DFT results

PBEsol predicts that L12 Pd3Sn (space group Pm-3m) (+3% biaxial strain in the (111) plane, other dimensions held) has an energy relative to the unstrained cell of 32.37 meV/atom and a mean in-plane stress, positive in tension of 10.10 GPa.
PET-MAD-S 1.6 (machine-learned potential) predicts that tetragonal GaAlS2Te (space group P43, No. 78) has a shear modulus (Hill average) of 23.24 GPa, a Young's modulus (Hill average) of 55.98 GPa, a highest zone-centre vibration of the computed cell of 442.1 cm⁻¹, an energy relative to the Pmm2 order of -0.691 meV/atom, a Poisson's ratio (Hill average) of 0.205 and a longitudinal speed of sound in a polycrystal of 4.108 km/s.
vdW-DF3-opt1 gives tetragonal ZnW8 (space group I4/mmm, No. 139) a density of states within about 0.2 eV of the Fermi level of 0.732 states/eV per atom.
HSE06 predicts that orthorhombic Nb2MgO5 (space group Cmcm, No. 63) has a volume of 12.3 Å³ per atom.
r2SCAN predicts that hexagonal ZnCaGe (space group P63/mmc, No. 194) has an elastic constant C33 of 67.78 GPa, an elastic constant C44 of 38.20 GPa, a Poisson's ratio (Hill average) of 0.182, a longitudinal speed of sound in a polycrystal of 5.069 km/s, a transverse speed of sound in a polycrystal of 3.159 km/s and an elastic Debye temperature of 372.0 K.
r2SCAN+D3(BJ) gives monoclinic C28H14O6 (space group P21/c, No. 14) (pressure: 4 GPa) a lattice constant a of 6.495 Å, a lattice constant b of 7.368 Å, a lattice constant c of 16.89 Å, a density of 1.872 g/cm³, a mean distance to the nearest neighbour of 1.176 Å and a shortest distance from C to its first shell of neighbours of 1.075 Å.
PBEsol+DMFT gives orthorhombic NiCoFe2B4 (space group Amm2, No. 38) a largest lasting moment of a d shell in the paramagnet of 0.545 μB, a largest instantaneous moment of a d shell of 1.764 μB and a mass enhancement of the quasiparticles of 1.939.
In experiments on unstrained BaMoO4 (scheelite, I41/a), the optical gap is 4.47 eV (powder, ball-milled 30 min at 850 rpm, crystallite size 27 nm, UV-Vis absorption). HSE06 predicts that scheelite-type barium molybdate(VI) (space group I41/a, No. 88) (uniaxial strain ∥ [100]: -3%) has a calculated smallest direct gap of 5.692 eV, a hole mass (harmonic mean over directions) of 3.056 m_e, an energy relative to the unstrained cell of 2.731 meV/atom and a uniaxial stress, positive in tension of -1.614 GPa.
PBEsol gives rhombohedral RhNaS2 (space group R3m, No. 160) (remark: without LO-TO splitting) a highest zone-center phonon of 325 cm⁻¹.
PET-MAD-S 1.6 (machine-learned potential) gives K2BaCd2S4 (space group C2/m) a bulk modulus of 23 GPa.
B3PW91 predicts that orthorhombic CdCu2SiTe4 (space group Aem2, No. 39) has an onset of strong absorption (10 per μm) of 2.302 eV, a reflectance at 589 nm of 31.38 %, a refractive index at 589 nm of 3.494, an extinction coefficient at 589 nm of 0.410, a refractive index at 193 nm of 2.291 and an extinction coefficient at 193 nm of 2.332.
PET-OMat-S (machine-learned potential) gives monoclinic PbMn16Ge (space group C2/m, No. 12) a volume of 11.7 Å³ per atom.